{"compound": "Hf2ON2", "space_group": "I-42d, #122", "method": "r²SCAN+rVV10", "formation energy [eV per atom]": -2.4}